Computed values

| Compound | Space group | Case | Method | Remark | Result |
|---|---|---|---|---|---|
| Si–N bond cleavage in the silicon nitride cluster model Si(NH₂)F₂-N(SiH₃)₂ by HF with H₃PO₄ in aqueous solution | - | 3 further explicit waters, etchant at 1 mol/L, its parts already together, associative path | r²SCAN-D4/SMD//B3LYP-D4 | this method missed its lab check; the change with temperature is unreliable; another of the molecules may react from a side branch more easily; rough, as its top isn't a saddle; ωB97M-V's Si-N barriers are far below those from measured etch rates | log10 of the Eyring rate per bond in s⁻¹ (80 °C, 1 mol/L of preassociated etchant) 8.6; log10 of the Eyring rate per bond in s⁻¹ (160 °C, 1 mol/L of preassociated etchant) 7.6 |
| amorphous phase of GeS₂ | - | reaction S-S + HBr → S-Br + H-S of one molecule with one S-S bond, at one 2.06 Å bond picked as typical, with the attacked S bonded to 1 S and 1 Ge, and the leaving S to 1 S and 1 Ge at an angle of 102° to the bond | r²SCAN on r²SCAN+rVV10 geometries | the same calculation in r2SCAN+rVV10 missed its lab check on reaction energies; a learned potential made the glass | reaction energy (from the free gas and the empty glass, negative if favourable) 0.58 eV |
| amorphous Al₂O₃ on an amorphous InGaZnO₄ substrate | - | added N atom (bonded to 2 O at 1.22 to 1.23 Å and 1 Ga at 2.10 Å; 3.5 Å into the amorphous InGaZnO4 from the interface) at an O vacancy with added N (charge +5; 3.5 Å into the amorphous InGaZnO4 from the interface) in a stack | DFT-HSE06 | one small model of the interface; includes a wider rearrangement of the stack; an unsure alignment; atoms move off their sites; the defect has rebonded away from its first site | intrinsic-atomic-orbital (IAO) charge of N (ground state) 0.39 e |
| single aluminum adatom at the B-type step edge, with its triangular microfacet, on palladium (111) | - | - | transition-state theory on PBEsol | the same calculation in r2SCAN+rVV10 missed its lab check on barriers; the adatom is metastable, as it's lower once it enters or rearranges the surface; the program warned about an electronic state | rate per path of hopping along the step's foot (25 °C) 1.7e+07 s⁻¹; rate per path of hopping along the step's foot (100 °C) 2e+08 s⁻¹; rate per path of hopping along the step's foot (250 °C) 3.4e+09 s⁻¹; rate per path of hopping along the step's foot (400 °C) 1.6e+10 s⁻¹ |
| hafnium disilicide (HfSi₂) | Cmcm, no. 63 | free-standing (010) slab, 2.43 nm thick,, 16 atomic layers, both faces Si-terminated and cut 2.10 Å above the next Hf layer | DFT-r2SCAN | - | relaxed interlayer spacing (layers 1 and 2 from the top) 2.207 Å; relaxed interlayer spacing (layers 2 and 3 from the top) 0.608 Å; relaxed interlayer spacing (layers 3 and 4 from the top) 1.604 Å |
| the reaction Al(N(CH3)2)3* → Al(N(CH3)2)2* + N(CH3)2* on Al-terminated RuAl(100) precovered with 1.9 Me-amd per nm² | - | 1.61 nm² cell, Me-amd: N,N'-dimethylacetamidinate | RPBE//rev-vdW-DF2 | the reactant is unbound in this method, so this means little | activation barrier from the adsorbed reactant 0.75 eV |
| reaction O2* → 2 O* on Ru(10-15) precovered with 2.2 tmm per nm² | - | 1.35 nm² cell, tmm: trimethylenemethane | harmonic transition-state theory on RPBE//rev-vdW-DF2 | the layer rearranges into a lower form than its reference; counts from the reactant's rearranged layer; the search may have missed a lower arrangement of the layer; no saddle was found on the path | log10 of the backward rate constant in s⁻¹ (300 °C, per site at unit coverages) -16.3 |
| amorphous phase of InGaZnO₄ | - | reaction Ga-O + CH3OH → Ga-OCH3 + H-O of one molecule with one Ga-O bond, at one 1.84 Å bond picked for a low product, with the attacked Ga bonded to 4 O, and the leaving O to 2 Ga and 1 Zn at angles of 111° and 123° to the bond | r²SCAN+rVV10 | this method missed its lab check on reaction energies; a learned potential made the glass; other bonds change too; the search is unsure in glasses with a metal | reaction energy (from the free gas and the empty glass, negative if favourable) -0.08 eV |
| clean GaAs(110) surface | - | reaction GeH4(g) → GeH3* + H* (dissociative adsorption; GeH3 goes to the Ga atom and H to the As atom) at two bonded surface atoms (bare Ga and bare As), 1.35 nm² cell | r²SCAN+rVV10 | - | zero-point correction to the activation barrier (from the adsorbed state) -0.08 eV; zero-point correction to the transition-state energy (relative to the separated reactants) -0.06 eV; zero-point correction to the adsorption energy before reaction 0.03 eV; zero-point correction to the reaction energy (from the separated reactants to the product) 0.01 eV |
| hydroxylated (001) surface of anatase TiO₂ with 4.7 terminal OH groups per nm² | - | I atom (bonded to Hf) of intact adsorbed HfI4, coverage 0.78 per nm² | r²SCAN ΔSCF on r²SCAN+rVV10 geometries | not checked against measurements; the real surface's full reconstruction is left out | core-level I 3d5/2 binding-energy shift (relative to I bonded to Hf in gaseous HfI4) -1.82 eV; initial-state part of the I 3d5/2 shift (relative to I bonded to Hf in gaseous HfI4) -0.74 eV; final-state (screening) part of the I 3d5/2 shift (relative to I bonded to Hf in gaseous HfI4) -1.08 eV |
| carbon (C) | Fd-3m, no. 227 | Be–O defect pair (Be(C)–O(C)), charge +1, spin 1/2, about Cs symmetry, nucleus: Be with 3 C at 1.63 to 1.75 Å and 1 O at 1.64 Å, part of the defect, 1.75 Å from the atom with the most spin | DFT-HSE06 | - | isotropic ⁹Be hyperfine coupling a 3.68 MHz; axial ⁹Be hyperfine coupling b (A∥ = a + 2b) -3.93 MHz; quadrupole coupling eQVzz/h of ⁹Be -2.03 MHz; field-gradient asymmetry η 0.44; net spin on the atom (in its Voronoi cell) 0.114 electrons; net s spin on the atom (in its PAW sphere) -0.001 electrons |
| amorphous In-Zn oxide (In:Zn = 5:1) | - | O atom (bonded to 3 In; to 4 In without the defect; 3.72 Å from the defect) at interstitial H (charge -1; as a hydroxyl; nearest metals In at 2.4 Å, In at 2.7 Å, In at 2.8 Å, In at 2.8 Å and Zn at 3.2 Å) | DFT-r2SCAN | such values missed their lab check; a learned potential made the glass; it may ionize in a larger cell; metals trap two of the electrons, and in HSE06 such forms are almost never as stable as charge +1; includes a lasting rearrangement of the glass | quadrupole coupling C_Q of ¹⁷O 4.56 MHz; field-gradient asymmetry η 0.48 |
| wurtzite GaN with Ca on 25% of the cation sites and Nb on 12.5% of the cation sites | - | stress-free, one quasi-random Ga30Ca12Nb6N48 cell, uniform polarization reversal through the layered hexagonal structure | DFT-PBEsol | not checked against measurements | switching barrier 190.5 meV per formula unit; energy of the reversed state relative to the start, with the dopants left in place 11.6 meV per formula unit; spontaneous polarization (half the charge switched along c) 116.5 μC/cm² |
| am-HfO₂ with a surface F concentration of 6.7 at./nm² | - | Si atom (in Cl5Si2; bonded to 3 Cl and Si) of reacted Si2Cl6 (split into Cl5FSi2 (with F from the slab, on Hf) and Cl (on Hf)), coverage 0.84 per nm² | PBEsol ΔSCF on r²SCAN+rVV10 geometries | its lab check passed, but had no case like this; one small patch, and a learned potential made the glass; the surface is metastable, as it has a lower form; other products may be lower | core-level Si 2p3/2 binding energy (from the vacuum level of the adsorbate-free surface, calibrated to one measured line) 108.89 eV |
| Si(100)(2×1) with 0.5 ML NH₂ and 0.5 ML H paired on each dimer, with NH₂ confined to one side of the row | - | Si atom (bonded to 2 H and 2 I, and to N of the surface) of intact adsorbed SiH2I2, coverage 0.85 per nm² | r²SCAN on r²SCAN+rVV10 geometries | at best metastable, as a reacted form is lower | Bader charge of Si (ground state) 2.39 e; Bader charge of Si (with the core hole, counting its charge) 1.29 e; adsorbate's gain of Bader electrons with the core hole (which overstates the charge transfer) 0.33 |
| substitutional nitrogen (N_O) near the interface in an amorphous SiO₂-on-InGaZnO₄ stack, both layers amorphous | - | 3.0 Å into the amorphous InGaZnO4 from interface 1, at a site bonded to 1 Ga + 1 In + 2 Zn | DFT-HSE06 | one site in one model; a metastable level; the glass itself may hold the carrier; includes a wider rearrangement of the stack; not converged with the cell's size; its depth differs with its charge; this method missed its lab check | transition level above valence band of amorphous InGaZnO4 (+1/0) 2.53 eV; transition level below conduction band of amorphous InGaZnO4 (+1/0) 0.09 eV; transition level above valence band of amorphous SiO2 (+1/0) 2.90 eV; transition level below conduction band of amorphous SiO2 (+1/0) 4.57 eV |
| aluminium nitride (AlN) | - | Si–vacancy defect pair (Si(Al)–V(N)), charge -3, spin 1/2, about Cs symmetry, nucleus: Al with 3 N at 1.91 to 1.93 Å and 1 Si at 2.35 Å, 2.35 Å from the atom with the most spin | r²SCAN on HSE06 geometries | - | quadrupole coupling eQVzz/h of ²⁷Al -6.21 MHz; net spin on the atom (in its Voronoi cell) 0.024 electrons |
| amorphous mixed oxide of indium, gallium and zinc in the atomic proportions 5:1:3 | - | O atom (bonded to 2 In and 2 Zn; 2.46 Å from the defect) at an O vacancy (charge +2; the missing O was bonded to 1 In and 3 Zn; nearest metals Zn at 2.2 Å, In at 2.2 Å, Zn at 2.3 Å, Zn at 2.3 Å and In at 2.8 Å) | DFT-r2SCAN | not checked against measurements; a learned potential made the glass; without the cell's charged background, about 0.2 eV higher per unit of positive charge; with the core hole its sign may differ | initial-state O 1s binding-energy shift (relative to its element's mean in the defect-free film) 0.14 eV; initial-state O 1s binding-energy shift (relative to the same atom without the defect) 0.40 eV |
| substitutional Ag on the Zr site in amorphous ZrB₂ | - | mean over sites | RPBE on r²SCAN geometries | not checked against measurements; a learned potential made the glass | substitution energy (against bulk Ag and bulk Zr) 3.00 eV |
| α-aluminum(III) oxide | - | Mn incorporated on the Al sublattice, charge 0, spin 2, about C1 symmetry, nucleus: Al with 6 O at 1.85 to 1.97 Å, 2.81 Å from the atom with the most spin | r²SCAN on HSE06 geometries | the sign means little, as η is near 1 | quadrupole coupling eQVzz/h of ²⁷Al 1.72 MHz |
| rutile tin(IV) oxide | P4₂/mnm, no. 136 | Hg incorporated on the Sn sublattice, in its lowest form at each charge | DFT-r2SCAN | the supercell may bias an open shell's anisotropy; not checked against measurements | slope of the formation energy with tensile biaxial strain in the (001) plane (charge -1, Fermi level at the valence band top) -64 meV/%; slope of the formation energy with tensile strain under uniaxial stress along [100] (charge -1, Fermi level at the valence band top) -13 meV/% |
| amorphous ZrF4 | - | reaction ZrH2* + 2 F* → Zr vacancy + ZrH2F2(g) at a top Zr atom (originally bonded to 6 F), 1.39 nm² cell | HSE06-D3(BJ)//r²SCAN+rVV10 | not checked against measurements; one site of one small amorphous model | desorption energy of the etch product 3.28 eV |
| reaction MoH2Cp2* → MoH2(cyclo[CCHCHCHCH])(Cp)* + H* on Si-terminated tetragonal MoSi2(112) precovered with 19.4 Mo per nm² | - | 1.65 nm² cell | harmonic transition-state theory on RPBE//rev-vdW-DF2 | may be too fast, as any rise to the separated fragments isn't counted | log10 of the reaction probability per collision from the gas (300 °C) 0.0 |
| amorphous mixed oxide of indium, gallium and zinc in the atomic proportions 3:1:2 | - | Zn atom (neighbours O at 1.95, 1.96 and 1.96 Å; nearest metal Ga at 2.89 Å; 1.72 Å from the defect) at an O vacancy with one H 3.6 Å away (charge 0; as H on metal; the missing O was bonded to 3 In and 1 Ga; the metals nearest to the vacant site are Zn at 1.7 Å, Ga at 1.8 Å, In at 2.5 Å, Zn at 2.9 Å and Zn at 3.5 Å) | HSE06 on r²SCAN geometries | not checked against measurements; a learned potential made the glass; the isotropic part lacks core polarization; this form is never the stable one in HSE06 | isotropic ⁶⁷Zn hyperfine coupling 164 MHz; principal ⁶⁷Zn hyperfine value (smallest in size) 155 MHz; principal ⁶⁷Zn hyperfine value (middle in size) 156 MHz; principal ⁶⁷Zn hyperfine value (largest in size) 181 MHz |
| interphase-boundary diffusion of B along coincidence-matched W(110)/N-terminated TiN(111) | - | matched at 14:13 surface cells, rotated by 0.8°, TiN strained by 0.8% and -2.2% | RPBE | the same calculation in r2SCAN missed its lab check; an idealized interface | activation energy including any defect formation (along [-111]) 2.66 eV; activation energy including any defect formation (along [1-12]) 2.66 eV; activation energy in the easiest direction minus the bulk's 1.10 eV; activation energy in the easiest direction minus the bulk's, plus the segregation energy -0.74 eV |
| rhombohedral lanthanum aluminium oxide | - | Au interstitial | DFT-r2SCAN | the guest may have taken a host atom's site | distance from the Au atom to its nearest neighbour, Al (charge -1) 2.31 Å |
| aqueous Zr(OH)₃-OZr(OH)₃ + OH⁻ reaction (Zr–O cleavage, ZrO₂ cluster model) | - | 1 further explicit water, etchant at 1 mol/L, hydrolysis | LC-ωPBE-D3(BJ)/SMD//B3LYP-D4 | this method missed its lab check; the change with temperature is unreliable; the metal has fewer neighbors than in many solids, so may react far more easily than its film; the metal may hold too few waters; with so few waters the barrier may be far off; ωB97M-V's barriers on metals are below measured ones; forms with a further bridge, which can be much lower, were left out | log10 of the Eyring rate per bond in s⁻¹ (80 °C, 1 mol/L of etchant) 4.4 |
| one H atom captured in an O vacancy in a-InGaSnO_x (In:Ga:Sn = 4:1:1) | - | Fermi level at the conduction band minimum, against ½O2 and ½H2 | DFT-HSE06 | a learned potential made the glass; not checked against measurements | standard deviation over sites of the formation energy (charge +1) 0.37 eV |
| bare Ta(110) | - | ordered monolayer of the amine C4H11N (R-NH2 → RNH2*, R = butyl), 3.72 molecules per nm², 2 per cell | rev-vdW-DF2 | this kind of calculation missed its lab check; such tilts were far too large | mean tilt of the tails from the surface normal 56.5 degrees |
| (100) surface of Si₀.₅Ge₀.₅ with each dimer capped by OH at silicon and H at germanium, the groups alternating sides along the row | - | O atom (in O3Ru; bonded to Ru, and to Si of the surface) of reacted RuO4 (split into O2Ru (on Ge and Si), O (on Si) and O (on Ge and Si)), coverage 0.82 per nm² | r²SCAN ΔSCF on r²SCAN+rVV10 geometries | not checked against measurements; one random arrangement of the alloy; other products may be lower; less sure, as electrons probably drifted into a level that the hole pulls down | core-level O 1s binding-energy shift (relative to O bonded to Ru in gaseous RuO4) -4.42 eV; final-state (screening) part of the O 1s shift (relative to O bonded to Ru in gaseous RuO4) -1.58 eV |
| formation of CH* and adsorbed atomic carbon from CHC* on iridium (111) precovered with N at an areal density of 5.8 at./nm² | - | 1.03 nm² cell | rev-vdW-DF2 | this method missed its lab check on clean surfaces' barriers | reverse activation barrier from the separately adsorbed products 1.27 eV |
| (Zn, W)-codoped t-ZrO₂ (P42/nmc) with dopants on 6.25% and 6.25% of cation sites, respectively | - | stress-free, one quasi-random Zr28Zn2W2O64 cell | HSE06 on r²SCAN+rVV10 geometries | the same calculation in r2SCAN+rVV10 missed its lab check | energy relative to the polar Pca21 phase 5.5 meV per formula unit |